## Ga2Al2PAs3 (space group Cm), -2% uniaxial strain along [100]
DFT-PBEsol results
me*: 0.09 m_0